Simulation summary

Calculations on substitutional lead on the titanium site (Pb_Ti) in NiAs-type STi (on 1 of 18 sublattice sites) with LDA yield a density of states within about 0.4 eV of the Fermi level of 0.613 states/eV per atom. Calculations on BaCaO6Ru2 (Fm-3m) with r²SCAN yield a density of states within about 0.4 eV of the Fermi level of 0.279 states/eV per atom, a spin polarisation near the Fermi level of -49.72 %, a highest zone-centre vibration of the computed cell of 688.5 cm⁻¹ and a largest spin moment on one atom of 1.156 μB. Calculations on CGeSiSn (Cm) with GGA-PBE yield a density of states within about 0.4 eV of the Fermi level of 0.141 states/eV per atom. With GGA-PBEsol, we obtain for a neutral vacancy on the silicon sublattice (V_Si) (next to 3 Ni, 1 Pt and 5 Ti) in NiPtSi2Ti2 (Pmn21) (periodic cell with 24 atoms) a density of states within about 0.4 eV of the Fermi level of 0.665 states/eV per atom. Calculations on substitutional gallium on the tin site (Ga_Sn) in S2Se2SnTi (P3m1) (on 1 of 4 sublattice sites) with optB88-vdW yield a density of states within about 0.4 eV of the Fermi level of 0.255 states/eV per atom. With GGA-PBE, we obtain for a neutral O interstitial in IrO2 (P42/mnm) (24-atom cell) a density of states within about 0.4 eV of the Fermi level of 0.446 states/eV per atom. Calculations on body-centered cubic Pd with WC yield a density of states within about 0.4 eV of the Fermi level of 1.294 states/eV per atom. Calculations on W (Im-3m) with r²SCAN yield a density of states within about 0.4 eV of the Fermi level of 0.417 states/eV per atom. Calculations on a neutral Ti vacancy (14-fold site) in Ti5Ga4 (P63/mcm) (36-atom cell) with r2SCAN+SOC yield a density of states within about 0.4 eV of the Fermi level of 0.948 states/eV per atom. Calculations on substitutional gallium on the gold site (Ga_Au) in AuGeLi2 (F-43m) (on 1 of 8 sublattice sites) with r²SCAN (remark: doubtful: the k-mesh, or the interpolation on it, may be too coarse) yield a density of states within about 0.4 eV of the Fermi level of 0.207 states/eV per atom. Calculations on GaGe2SbTe5 (P3m1) with LDA yield a density of states within about 0.4 eV of the Fermi level of 0.328 states/eV per atom. Calculations on substitutional zinc on the indium site (Zn_In) in InNa3O2 (Pmmm) (on 1 of 4 sublattice sites) with r²SCAN yield a density of states within about 0.4 eV of the Fermi level of 0.176 states/eV per atom. With GGA-PBEsol, we obtain for substitutional arsenic on the gallium site (As_Ga) (next to 7 Ga) in Ga5GeSn2 (P3m1) (20% As-doped) a density of states within about 0.4 eV of the Fermi level of 0.364 states/eV per atom. With GGA-PBE, we obtain for substitutional arsenic on the phosphorus site (As_P) (8-fold site) in P2Sc3 (P4/m) (12.5% As-doped) a density of states within about 0.4 eV of the Fermi level of 0.845 states/eV per atom. Calculations on Be2YTaSi2 (P-3m1) with LAK yield a density of states within about 0.4 eV of the Fermi level of 0.191 states/eV per atom. Calculations on SnSiGe2 (P3m1) with GGA-PBE yield a density of states within about 0.4 eV of the Fermi level of 0.117 states/eV per atom, a highest zone-centre vibration of the computed cell of 360.9 cm⁻¹ and an energy of mixing from SnSi3 and SnGe3 in the P3m1 structure of 17.51 meV/atom. Calculations on Si2C (Fd-3m) with GGA-PBE (remark: doubtful) yield a density of states within about 0.4 eV of the Fermi level of 0.292 states/eV per atom. Calculations on Cl substituting for B (next to 4 Hf and 2 Ta) in HfTaB2 (P4/mmm) (1 in 16) with GGA-PBEsol yield a density of states within about 0.4 eV of the Fermi level of 0.278 states/eV per atom. Calculations on a neutral vacancy on the nitrogen sublattice (V_N) (site 1 of 3) in Hf3N5Zr2 (R-3m) (periodic cell with 30 atoms) with GGA-PBEsol yield a density of states within about 0.4 eV of the Fermi level of 0.316 states/eV per atom. Calculations on Hf2Si (I4/mcm) with LDA yield a density of states within about 0.4 eV of the Fermi level of 0.450 states/eV per atom. With LAK, we obtain for a neutral vacancy on the tin sublattice (V_Sn) in Ge5Sn (P3m1) (periodic cell with 24 atoms) a density of states within about 0.4 eV of the Fermi level of 0.203 states/eV per atom. Calculations on D019 Mg3Sn with r²SCAN yield a density of states within about 0.4 eV of the Fermi level of 0.373 states/eV per atom. Calculations on Se4TiZr (P2/m) with LDA yield a density of states within about 0.4 eV of the Fermi level of 0.275 states/eV per atom. With GGA-PBE, we obtain for AlGa5N5P (Cm) (remark: doubtful) a density of states within about 0.4 eV of the Fermi level of 0.019 states/eV per atom. With LDA, we obtain for 4H-NbSe2 (P-6m2) (remark: doubtful) a density of states within about 0.4 eV of the Fermi level of 0.707 states/eV per atom. Calculations on a neutral vacancy on the cobalt sublattice (V_Co) in Co2FePt (Pmmm) (periodic cell with 32 atoms) with GGA-PBEsol yield a density of states within about 0.4 eV of the Fermi level of 1.126 states/eV per atom, a spin polarisation near the Fermi level of -45.28 %, a net spin moment of the cell of 49.48 μB and a largest spin moment on one atom of 2.743 μB. With GGA-PBE, we obtain for GeNbSi3W (Pm) a density of states within about 0.4 eV of the Fermi level of 0.262 states/eV per atom. With MS2, we obtain for GaInTe2 (R-3m) (remark: doubtful) a density of states within about 0.4 eV of the Fermi level of 0.364 states/eV per atom. Calculations on ScS (Immm) with PBE+D2 yield a density of states within about 0.4 eV of the Fermi level of 0.544 states/eV per atom. With GGA-PBEsol, we obtain for BiCaCdF (P4/nmm) a density of states within about 0.4 eV of the Fermi level of 0.063 states/eV per atom. With GGA-PBEsol, we obtain for substitutional oxygen on the nitrogen site (O_N) in WC-type NTa (on 1 of 18 sublattice sites) a density of states within about 0.4 eV of the Fermi level of 0.076 states/eV per atom. With r²SCAN, we obtain for Mg substituting for Cu in CuGaS2 (Cm) (under -1% of biaxial strain in the (10-10) plane, 11.1% Mg) a density of states within about 0.4 eV of the Fermi level of 0.126 states/eV per atom.